Simulation summary

Ba2CaO3 in P-3m1, Na interstitial; the study of a defect (r2SCAN, against HSE06's band edges); defect's formation energy in mid-gap, under the growth that favours it: 0.26 eV; interstitial's formation energy in mid-gap, from its element: 0.26 eV
HfTiO4 in P21212, interstitial Li; the study of a defect (r2SCAN, against HSE06's band edges, with one trapped carrier's self-interaction removed); defect's formation energy in mid-gap, under the growth that favours it: -1.17 eV; interstitial's formation energy in mid-gap, from its element: -2.92 eV